First-principles data

At the vdW-DF-C09 level, LaIBr (space group P21/m) shows a density of states within about 0.4 eV of the Fermi level of 0.656 states/eV per atom.
According to r²SCAN+D3(BJ)-ATM, a neutral Ag-site vacancy in rhombohedral Sc₄Pt₂PdAg (space group R3̄m, #166) (32-atom supercell, referenced to the pure elements) has a formation energy of 0.51 eV.
According to r2SCAN meta-GGA, a neutral Cd-site vacancy in hexagonal LiCdBO₃ (space group P6̄, #174) (calculated in a cell of 36 atoms) has a mean outward shift of the defect site's first shell of neighbours of 0.197 Å and a largest shift of a host atom of 0.222 Å.
At the DFT (PBEsol) level, tetragonal MnFe₂Ni (space group P4mm, #99) (remark: doubtful) shows a formation energy of 0.00 eV per atom.
According to HSE06 hybrid DFT, L12 TiAl₃ (space group Pm3̄m, #221) (remark: doubtful: it includes the strain energy of another functional's geometry) has a formation energy of -0.41 eV per atom. Experimentally, TiAl3 (I4/mmm) has a formation enthalpy of -34 kcal/mol.
According to DFT (PBEsol), a (100)-oriented tetragonal PrCu₂Ge₂ surface (space group I4/mmm, #139) (4.1 Å slab) has a mean distance to the nearest neighbour of 2.514 Å, a distance between the film's outermost nuclei of 2.393 Å and a shortest distance between two atoms of 2.395 Å.
At the r2SCAN meta-GGA level, the (100) surface of W7Mo5 (space group C2/m) (6.7 Å film) shows a density of states within about 0.2 eV of the Fermi level of 0.832 states/eV per atom.
According to PET-OMat-S (machine-learned potential), Zr at the Ti position in tetragonal TiTa₂Nb₅ (space group I4/mmm, #139) (substituted fraction x = 1/4) has a substitution energy of 0.25 eV.